Simulation summary

When Re2Y2CSi2 (space group C2/m) is calculated with DFT-r2SCAN, the d_avg (Re site to first-shell neighbours) is 1.938 angstrom.
We ran DFT-PBEsol on Sr4Li3AgTe4F4 (space group I-42m) (-1% uniaxial strain along [110]) and found that its volume is 21.4 A^3/atom.
We ran DFT-r2SCAN on Ru3RhCo6 (space group P3m1) (+4.5% uniaxial strain along [1-100], other dimensions held) (remark: doubtful) and found that its strain energy is 27.49 meV/atom and its uniaxial stress σ (positive in tension) is 15.22 GPa.
We ran HSEsol on HgBr (space group I4/mmm) (on the lattice of HgCl) and found that its average electron effective mass is 0.28 m₀.
We ran r2SCAN-L on Mo9Ta3W4 (space group Pm-3m) and found that its near-Fermi-level density of states (DOS, window half-width ≈ 0.4 eV) is 0.456 states/eV per atom.
When CrW2ZrN2 (space group P4mm) is calculated with MACE-MPA-0 (machine-learned potential), the bulk modulus B_0 is 291 GPa.
When LaZrPd6 (space group P4/mmm) (+1.5% uniaxial strain along [100]) is calculated with DFT-r2SCAN, the near-Fermi-level density of states (DOS, window half-width ≈ 0.2 eV) is 0.184 states/eV per atom, the strain energy is 1.938 meV/atom and the uniaxial stress σ (positive in tension) is 2.386 GPa.
When Ge2ZnS2Te (space group P-3m1) (in the Ge2SnS2Te lattice) is calculated with TASK, the calculated electronic band gap is 0.38 eV.